{"compound": "BaMg4Ge2Si", "space_group": "P4/mmm", "system": "neutral Ge interstitial, 32-atom cell, from the pure elements", "method": "DFT-PBEsol", "formation energy [eV]": 0.88}
{"compound": "Co4CN", "space_group": "Fdd2", "method": "LAK", "remark": "doubtful: it includes the strain energy of another functional's geometry", "formation energy [eV/atom]": 0.46}
{"compound": "cubic In2Ge2O7", "system": "point defect Te_O (2-fold site), 1 in 28", "method": "DFT-PBEsol", "remark": "doubtful: the cell isn't fully relaxed", "calculated widest gap near the Fermi level [eV]": 0.210, "calculated gap between filled and empty levels [eV]": 0.000, "measured": "undoped In2Ge2O7 (C2/m): band gap 4.43 eV"}
{"compound": "MgTi2C", "space_group": "R-3m", "system": "neutral Mg-on-Ti antisite, 28-atom cell, from the pure elements", "method": "DFT-r2SCAN", "formation energy [eV]": 1.79}
{"compound": "Ga2BP3", "space_group": "Cm", "method": "DFT-r2SCAN", "electron effective mass [m_e]": 0.31}
{"compound": "NbMo3Al2C2", "space_group": "P3m1", "system": "neutral point defect Al_Mo (site 3 of 3), 32-atom cell", "method": "DFT-PBEsol", "density of states within about 0.4 eV of the Fermi level [states/eV per atom]": 0.525}
{"compound": "FeCo4", "space_group": "P-6m2", "method": "optPBE-vdW", "remark": "doubtful: it includes the strain energy of another functional's geometry", "formation energy [eV/atom]": 0.07}
{"compound": "YB6", "space_group": "Pm-3m", "system": "Ga substituting for B, 1 in 24", "method": "optB86b-vdW", "density of states within about 0.4 eV of the Fermi level [states/eV per atom]": 0.129}
{"compound": "Au3ZnSn3(11-20)", "space_group": "R-3", "system": "7.9 Å film", "method": "DFT-r2SCAN", "mean distance to the nearest neighbour [Å]": 2.659, "distance between the film's outermost nuclei [Å]": 6.263, "shortest distance between two atoms [Å]": 2.540}
{"compound": "HfNiGe", "space_group": "Pnma", "method": "SOGGA", "density of states within about 0.4 eV of the Fermi level [states/eV per atom]": 0.402}
{"compound": "Pt7Pd2", "space_group": "P-31m", "system": "(0001) surface, 20.3 Å film", "method": "DFT-PBEsol", "density of states within about 0.2 eV of the Fermi level [states/eV per atom]": 1.950}
{"compound": "ordered Rb0.5K0.5PtO2(010)", "space_group": "Amm2", "system": "9.5 Å film", "method": "DFT-r2SCAN", "calculated band gap [eV]": 0.00}
{"compound": "Mg3TaIr4", "space_group": "P4/mmm", "system": "Pt substituting for Ir, 1 in 16", "method": "DFT-HSE06", "density of states within about 0.4 eV of the Fermi level [states/eV per atom]": 0.173}
{"compound": "MgAg2SiTeS3", "space_group": "Cm", "method": "DFT-PBEsol", "hole mass (harmonic mean over directions) [m_e]": 0.737, "shear modulus (Hill average) [GPa]": 16.11, "Young's modulus (Hill average) [GPa]": 44.11, "highest zone-centre vibration of the computed cell [cm⁻¹]": 488.8, "energy of mixing from MgAg2SiTe4 and MgAg2SiS4 in the I-42m structure [meV/atom]": 19.86, "Poisson's ratio (Hill average)": 0.369}
{"compound": "Y2PdAuAl4", "space_group": "Amm2", "method": "MS-PBEl", "density of states within about 0.4 eV of the Fermi level [states/eV per atom]": 0.283}
{"compound": "ordered Hg0.6Zn0.4Te(100)", "space_group": "Imm2", "system": "6.7 Å film", "method": "DFT-HSE06", "calculated smallest direct gap [eV]": 1.795}
{"compound": "Mn3FeAl4", "space_group": "P4/mmm", "system": "neutral point defect V_Mn (next to 8 Al and 6 Mn), 32-atom cell, from the pure elements", "method": "vdW-DF-cx", "remark": "doubtful: it includes the strain energy of another functional's geometry", "formation energy [eV]": 0.79}
{"compound": "BaIr2As2(100)", "space_group": "I4/mmm", "system": "4.0 Å film", "method": "MACE-MPA-0 (machine-learned potential)", "surface energy [J/m2]": 0.70}
{"compound": "Cd4ZnSSe4", "space_group": "R3m", "system": "neutral S-on-Se antisite (site 1 of 4), 30-atom cell, from the pure elements", "method": "SevenNet-l3i5 (machine-learned potential)", "formation energy [eV]": -0.06}
{"compound": "MgZnAgF5", "space_group": "Cmc21", "method": "DFT (LDA)", "energy of mixing from Mg2AgF5 and Zn2AgF5 in the Cmcm structure [meV/atom]": 0.017}
{"compound": "BiSeCl", "space_group": "Pnma", "method": "rev-vdW-DF2", "volume [Å³/atom]": 28.0}
{"compound": "HfRhPdSn", "space_group": "F-43m", "system": "neutral point defect V_Hf, 32-atom cell, from the pure elements", "method": "r2SCAN+rVV10", "remark": "doubtful: it includes the strain energy of another functional's geometry", "formation energy [eV]": 2.23}
{"compound": "chalcopyrite CuGaSe2", "system": "point defect Tl_Ga, 10% Tl", "method": "DFT-r2SCAN", "lattice constant a [Å]": 5.631, "lattice constant c [Å]": 11.19, "mean distance from the doped site to its 4 nearest neighbours [Å]": 2.670, "change in volume per atom [%]": 1.681}
{"compound": "Sr3TiRuO7", "space_group": "I4mm", "system": "neutral point defect V_O (next to 2 Ru), 48-atom cell, from the pure elements", "method": "DFT-HSE06", "remark": "doubtful: it includes the strain energy of another functional's geometry", "formation energy [eV]": 2.98}